First-principles data

[r2SCAN] a-InGaZnO₄, Ga atom (bonded to 4 O; 3.36 Å from the defect) at interstitial H (charge -1; as H on metal; nearest metals Zn at 1.7 Å, In at 1.9 Å, Zn at 2.6 Å, Zn at 3.4 Å and Ga at 3.4 Å) (remark: such values missed their lab check; a learned potential made the glass; usually not the lowest form at this charge): ⁷¹Ga NMR quadrupolar coupling parameter C_Q = 22.6 MHz, quadrupolar asymmetry parameter η_Q = 0.88